hydroxylated wz-ZnO(0001) (5.6 μ-OH nm⁻²), surface O atom (bonded to H and 2 Zn; accepting an H bond from O, donating an H bond to O; 0.2 Å above the adsorbate-free surface's top heavy atom; one of 2 alike) beside intact adsorbed EtOH, coverage 0.92 per nm² | r2SCAN ΔSCF on r2SCAN+rVV10 geometries (remark: the slab has an unscreened polarization field; at best metastable, as a reacted form is lower; a bond of the surface opens) | screening component of the substrate-referenced oxygen 1s binding-energy shift 0.93 eV